First-principles data

[PBEsol] Ti4CN3 in R-3m, neutral N vacancy (site 1 of 2), 32-atom cell, from the pure elements: ΔEf = 2.87 eV
[PBEsol] silicon, phosphorus on a lattice site, with 1.85% phosphorus: unit-cell edge length a = 5.433 Å, avg. dopant–NN distance (4 neighbors) = 2.353 Å, relative change in mean atomic volume = -0.419 %
[WC] RuPd2NiSi8 in Cm: electronic density of states near the Fermi level (within about 0.4 eV) = 0.243 states/eV per atom
[LDA] SrAg2As2 in P4/nmm, (100) surface, 6.6 Å film: electronic density of states near the Fermi level (within about 0.2 eV) = 0.494 states/eV per atom
[HSE06] cubic diamond (carbon), (110) surface plane, 3.8-Å-thick slab passivated with hydrogen: electron affinity (EA) = 0.98 eV
[PBEsol+D3] tetragonal bismuth oxide bromide, 2D sheet, 2 monolayers: computed band gap = 2.07 eV [experiment: bulk BiOBr (P4/nmm): band gap 2.75 eV (indirect)]
[PBE+D3(BJ)] AlNbAs2Br2 in Pm, 2D sheet, 2 monolayers: average distance from each atom to its closest neighbor = 2.526 Å, thickness d from the bottommost to the topmost atom = 9.632 Å, mean spacing of neighbouring layers = 6.256 Å
[PBE] Pb4SeS3 in Pm-3m, neutral selenium vacancy, 32-atom host supercell, chemical potentials taken from the elemental phases (remark: doubtful): ΔEf = 2.15 eV
[PBEsol] L12 Fe3Pt in Pm-3m, lead-for-platinum substitution, with 25% lead: electronic density of states near the Fermi level (within about 0.4 eV) = 1.138 states/eV per atom, degree of spin polarisation around EF = -34.11 %, net spin magnetic moment per cell = 30.67 Bohr magnetons, highest spin moment of any atom = 2.474 Bohr magnetons
[PBE+U] copper(II) oxide, (101)-oriented film, roughly 8 Å in thickness, outermost O sites occupied by S (remark: doubtful): WF = 5.47 eV
[HSE06@PBE] bismuth telluride iodide in P3m1, 2D sheet, 1 layer thick (remark: doubtful): electron affinity (EA) = 3.80 eV
[PET-OMat-S+D3(BJ) (machine-learned potential)] Y2Sc2AlGaN6 in C2: atomic volume = 11.7 Å^3/atom
[PBEsol] SrGaAl in P-6m2, neutral Al interstitial, 24-atom cell (remark: doubtful): largest host-atom relaxation distance = 0.905 Å
[r²SCAN] Si3Ge3N8 in Pm, C substituting for N (site 5 of 8), 12.5% C: computed largest energy gap near the Fermi level = 1.485 eV, computed ε(lowest unoccupied) − ε(highest occupied) = 0.752 eV
[r²SCAN] Bi3SbSe3Te3, sheet (remark: doubtful): ionization potential (IP) = 5.63 eV
[PBE] FeAsCl in Pmn21, (010) surface, 5.7 Å film (remark: doubtful): electron affinity (EA) = 4.70 eV
[r²SCAN] PdAu2Cu5 in P4/mmm: formation enthalpy = -0.08 eV per atom
[PBE] InAl3P2As2 in Pm, sulfur-for-phosphorus substitution (next to 3 Al and 1 In), +2.4% biaxial strain in the (001) plane ({0001} of the parent hexagonal lattice), 1 in 8 substituted: ΔE_sub = 0.33 eV
[PET-OMat-S (machine-learned potential)] W2MoGe2Si4 in Fmm2, neutral germanium on the silicon site (next to 4 Ge, 1 Mo, 1 Si and 4 W), 27-atom host supercell, chemical potentials taken from the elemental phases: ΔEf = 0.61 eV
[B3LYP] NaCl-type strontium telluride, iodine-for-tellurium substitution, site fraction 1/16: computed ε(lowest unoccupied) − ε(highest occupied) = 0.000 eV, net spin magnetic moment per cell = 1 Bohr magnetons, highest spin moment of any atom = 0.014 Bohr magnetons
[optB86b-vdW] HfTaS2Te2 in P2/m, sheet, 2 layers: WF = 4.81 eV
[PBEsol] (100)-oriented FeBiI surface in Pmn21, film thickness 7.5 Å: average distance from each atom to its closest neighbor = 2.514 Å, film thickness measured between the outermost atomic centers = 5.830 Å, shortest interatomic contact = 2.461 Å
[PBEsol] (001)-oriented PdF2-type magnesium fluoride surface, film thickness 10.0 Å: ionization potential (IP) = 8.24 eV
[HSE06@PBE] (100)-oriented HgZn2Se3 surface in Imm2, film thickness 8.2 Å: computed smallest valence-to-conduction band gap at the same k-point = 2.216 eV